First-principles data

Formula & Symmetry & System & Method & Remark & Result \\
\hline
AlGa₂As₃ & P3m1, no. 156 & Vac_Al×, 54-atom cell & HSE06 & doubtful: the step to a band edge, which was taken from another method's bands, may not hold here & calculated energy gap between occupied and unoccupied states 0.102 eV \\
Pb₄S₃Se & R3̄m, no. 166 & P_Se, 1 in 4 & PBEsol & - & calculated energy gap between occupied and unoccupied states 0.000 eV \\
GaInAs₂ & P3m1, no. 156 & Vac_As× (next to 1 Ga and 3 In), 36-atom cell & LDA & - & calculated energy gap between occupied and unoccupied states 0.000 eV \\
InMo₃Se₃ & P6₃/m, no. 176 & Ga_In, 1 in 4 & PBEsol & - & calculated energy gap between occupied and unoccupied states 0.000 eV \\
SnGe₂SeTe₂ & Cm, no. 8 & Bi_Te (site 1 of 2), 1 in 8 & PBE & - & calculated energy gap between occupied and unoccupied states 0.000 eV \\
AlIn₅Sb₆ & Pmm2, no. 25 & In_Sb× (site 3 of 4), 24-atom cell & PBE & - & calculated energy gap between occupied and unoccupied states 0.000 eV \\
rhombohedral InSe & - & Sn_In (site 1 of 2), 1 in 14 & PBE+D3(BJ) & - & calculated energy gap between occupied and unoccupied states 0.000 eV \\
Hf₃Si₃N₈ & R3, no. 146 & C_N (next to 3 Si), 6.25% C & HSE06 & - & calculated energy gap between occupied and unoccupied states 2.347 eV; total spin moment per cell 1 μB; largest atomic spin magnetic moment 0.394 μB \\
O1-NiO₂ & - & Cu_Ni, under -0.5% of biaxial strain in the (0001) plane, 1 in 9 & HSE06 & - & calculated energy gap between occupied and unoccupied states 0.689 eV; total spin moment per cell 1 μB; largest atomic spin magnetic moment 0.555 μB \\
InGaPAs & P1 & neutral As-on-In antisite (next to 3 As and 1 P), 24-atom cell & PBE & - & calculated energy gap between occupied and unoccupied states 0.000 eV \\
diamond-cubic Ge & - & B_Ge, 1 in 54 & GFN1-xTB (tight binding) & - & calculated energy gap between occupied and unoccupied states 0.000 eV \\
Ge₉Si & R3m, no. 160 & Vac_Ge× (site 5 of 9), 30-atom cell & PBE & - & calculated energy gap between occupied and unoccupied states 0.000 eV \\
Ga₃InAl₂N₃P₃ & P31m, no. 157 & - & LDA & - & calculated energy gap between occupied and unoccupied states 0.000 eV \\
cuprite (Cu₂O) & - & Co_Cu, 1 in 16 & PBEsol & doubtful & calculated energy gap between occupied and unoccupied states 0.052 eV \\
SiGe & Cm, no. 8 & Vac_Ge× (site 1 of 5), 30-atom cell & r2SCAN & - & calculated energy gap between occupied and unoccupied states 0.000 eV \\
MoSTe & - & Vac_Mo× in a sheet, under +1% of biaxial strain in its plane, 36-atom cell & HSE06 & - & calculated energy gap between occupied and unoccupied states 0.469 eV \\
B20 CoSi & P2₁3, no. 198 & - & LAK & - & calculated energy gap between occupied and unoccupied states 0.000 eV \\
MoWS₂Te₂ & P6̄m2, no. 187 & - & HSE06 & - & calculated energy gap between occupied and unoccupied states 0.147 eV \\
Na₂RbBO₃ & Pmmn, no. 59 & Si_B, 1 in 4 & PBEsol & - & calculated energy gap between occupied and unoccupied states 0.742 eV \\
SnZrSe₄ & P3̄m1, no. 164 & Bi_Sn, 1 in 4 & PBE0 & - & calculated energy gap between occupied and unoccupied states 0.000 eV \\
NbN & I4₁md, no. 109 & Vac_Nb×, 36-atom cell & HSE06 & doubtful: the moment doesn't fit the electron count, so bands are partly filled on this k-mesh & calculated energy gap between occupied and unoccupied states 0.000 eV; total spin moment per cell 1.25 μB; largest atomic spin magnetic moment 0.147 μB \\
Al₃Ga₂InN₆ & Pm, no. 6 & As_N (next to 1 Al, 1 Ga and 2 In), 1 in 12 & PBEsol & - & calculated energy gap between occupied and unoccupied states 0.000 eV \\
rock-salt InN & - & - & PBEsol & - & calculated energy gap between occupied and unoccupied states 0.000 eV \\
Cs2Al2As2O7 & C2 & N substituting for O (site 2 of 3), 1 in 14 & PBE0@PBE & - & calculated energy gap between occupied and unoccupied states 3.303 eV; total spin moment per cell 1 μB; largest atomic spin magnetic moment 0.279 μB \\
GaBAs₂ & R3m, no. 160 & - & PBE & - & calculated energy gap between occupied and unoccupied states 0.149 eV \\
Sn₃SeTe₂ & P3̄m1, no. 164 & Br_Se, 1 in 4 & rev-vdW-DF2 & - & calculated energy gap between occupied and unoccupied states 0.000 eV \\
Al₂Ga₂P₃Sb & R3m, no. 160 & - & PBE+D3(BJ) & - & calculated energy gap between occupied and unoccupied states 0.035 eV \\
Al₄InSb₅ & Cm, no. 8 & S_Sb (site 2 of 5), 1 in 15 & vdW-DF & - & calculated energy gap between occupied and unoccupied states 0.000 eV \\
GaInSSe & R3m, no. 160 & Vac_In×, 28-atom cell & PBE+D3(BJ) & doubtful: the moment doesn't fit the electron count, so bands are partly filled on this k-mesh & calculated energy gap between occupied and unoccupied states 0.000 eV; calculated largest energy gap near the Fermi level 0.214 eV \\
rock-salt SnTe & Fm3̄m, no. 225 & - & LDA & - & calculated energy gap between occupied and unoccupied states 0.024 eV \\
SnGe₃C₄ & Pm, no. 6 & Li_Ge (site 1 of 3), 1 in 12 & PBEsol & - & calculated energy gap between occupied and unoccupied states 0.000 eV \\
HfCaO₂F₂ & R3m, no. 160 & Hfᵢ×, 24-atom cell & PBE0@PBE & doubtful & calculated energy gap between occupied and unoccupied states 2.312 eV \\